Simulation summary

At the HSE06 level, a cadmium-on-tungsten substitution in WO3 (space group No. 14) (using elemental reference phases for the atomic chemical potentials) (remark: a hybrid suits this metal reservoir poorly; not checked against measurements) shows a defect formation energy with E_F halfway between the VBM and CBM of 10.04 eV, a favored charge state for the Fermi level at the gap center of 0.00 e, a formation energy E_f of the defect with charge +4 for a Fermi level at the top of the valence band of 5.67 eV, a formation energy E_f of the defect with charge +3 for a Fermi level at the top of the valence band of 6.35 eV, a formation energy E_f of the defect with charge +2 for a Fermi level at the top of the valence band of 7.24 eV and a formation energy E_f of the defect with charge +1 for a Fermi level at the top of the valence band of 8.59 eV.

According to PBEsol, layered hexagonal (held flat) GaN with Lu on 33.3% of the cation sites (clamped to the wurtzite phase's (0001) plane at -1% biaxial strain, one quasi-random Ga32Lu16N48 cell) (remark: the same calculation in HSE06 missed its lab check) has a calculated band-gap energy (counting any defect levels) of 1.60 eV.

According to r²SCAN on HSE06 geometries, a pair made of a gallium monovacancy and an indium-on-gallium substitution in β-Ga2O3 (space group No. 12) (charge -2, spin 1/2, on the Ga site with 4 O at a mean 1.84 Å and the Ga site with 6 O at a mean 2.00 Å, about Cs symmetry, nucleus: Ga with 4 O at 1.83 to 1.87 Å, 3.23 Å from the atom with the most spin, mean of 2 alike) has a nuclear quadrupole coupling constant (NQCC) of gallium-69 of 14.9 MHz and a local spin population from Voronoi analysis of -0.001 electrons.

At the r²SCAN-D4/SMD//B3LYP-D4 level, the cleavage of the Si–Br bond by water, assisted by HF, in the Si(SiH3)3–Br cluster model of halogen-etched silicon in aqueous solution (associative attack at 1 molar etchant, with 3 more water molecules included explicitly) (remark: this method missed its lab check; the change with temperature is unreliable; another of the molecules may react from a side branch more easily; rough, as its top isn't a saddle) shows a common logarithm of the transition-state theory (TST) rate per bond per second in 1 molar etchant at 80 °C of 5.7.